{"formula": "VNi2Ir", "sg": "I4/mmm", "xc": "r2SCAN meta-GGA", "shear modulus [GPa]": 115, "Young's modulus [GPa]": 301}
{"formula": "perovskite CaTiO₃", "sg": "Pnma, #62", "experiment": "band gap = 3.5 eV (powder)", "xc": "G0W0 with the Bethe-Salpeter equation (from r²SCAN)", "calculated optical gap by G0W0 and the Bethe-Salpeter equation [eV]": 3.89, "energy of the lowest direct exciton by G0W0 and the Bethe-Salpeter equation [eV]": 3.89, "calculated binding energy of the exciton that the optical gap counts [eV]": 0.35}
{"formula": "Ti2TaO6", "sg": "P42/mnm", "xc": "r2SCAN meta-GGA", "remark": "the magnetic order is undecided", "largest atomic moment [μB]": 0.34, "magnetisation [T]": 0.12, "size of the spin polarisation at Fermi level [%]": 100, "lead of parallel spins over the best other order [meV per magnetic atom]": 2}
{"formula": "Cs₈Hg₇RuH₈F₄₈ (102̄)", "sg": "P1, #1", "xc": "r2SCAN meta-GGA", "surface energy [J/m²]": 0.1}
{"formula": "BaAl₂O(BO₃)₂", "sg": "R32, #155", "case": "neutral V(O), in the oxygen-rich limit", "xc": "r2SCAN meta-GGA", "formation energy [eV]": 5.9}
{"formula": "AuSn₁₅Te₁₆", "sg": "R3m, #160", "xc": "r²SCAN+rVV10", "bulk modulus [GPa]": 34}
{"formula": "apatite-type Ba₂La₃Si₃O₁₂F", "xc": "r2SCAN meta-GGA", "shear modulus [GPa]": 49, "Young's modulus [GPa]": 128}
{"formula": "ordered Ba₀.₈₇₅Sr₀.₁₂₅TiO₃", "sg": "I4mm, #107", "case": "Hᵢ", "xc": "the study of a defect (r²SCAN, against HSE06's band edges)", "defect's formation energy in mid-gap, under the growth that favours it [eV]": 0.31}
{"formula": "HfVAs", "sg": "I4/mmm, #139", "xc": "r2SCAN meta-GGA", "net magnetic moment [μB per atom]": 0.0}
{"formula": "PbAuO₂", "sg": "P1̄, #2", "xc": "HSE06 hybrid DFT", "calculated band gap [eV]": 1.1}
{"formula": "Nb₅Si₃ (112)", "sg": "I4/mcm, #140", "xc": "r2SCAN meta-GGA", "work function [eV]": 3.7}
{"formula": "Sc₆WO₁₂ (0001)", "sg": "R3̄, #148", "xc": "HSE06, as a correction to r²SCAN", "electron affinity by HSE06 [eV]": 2.98, "ionisation energy by HSE06 [eV]": 7.77}